Within rev-vdW-DF2, PtGe2Te2I2Cl2 in P-3m1 is found to have a net magnetization of 0.0 μB per atom.

Li₆₀AgNb₁₁O₆₀ in P2/m, #10 was studied in r2SCAN, where its net magnetization equals 0.0 μB per atom.

Within r2SCAN, Mg₃Ga₂Te₄O₁₈ in P321, #150 is found to have a net magnetization of 0.0 μB per atom.

NaSiNS in Pca2₁, #29 was studied in r2SCAN, where its net magnetization equals 0.0 μB per atom.

Within HSE06, Cd₄Si₂O₇F₂ in P2₁/c, #14 is found to have a net magnetization of 0.0 μB per atom.

Rb2La2S3 in R-3m was studied in vdW-DF-cx, where its net magnetization equals 0.0 μB per atom.

magnesium metaphosphate in C2/c, #15 was studied in r2SCAN, where its net magnetization equals 0.0 μB per atom.

Within HSE06, Cd₁₅PbGe₈Si₈P₃₂ in P4̄, #81 is found to have a net magnetization of 0.0 μB per atom.

Within r2SCAN, Ba₂IrPdB₂N₂ in P4̄m2, #115 is found to have a net magnetization of 0.0 μB per atom.

Within HSE06, MgZnAl₂GeTe₃ in P2₁, #4 is found to have a net magnetization of 0.0 μB per atom.

Pd₃Ge₂ in Pnma, #62 was studied in r2SCAN, where its net magnetization equals 0.0 μB per atom.

spinel CuAl₅S₈ was studied in r²SCAN+rVV10, where its net magnetization equals 0.0 μB per atom.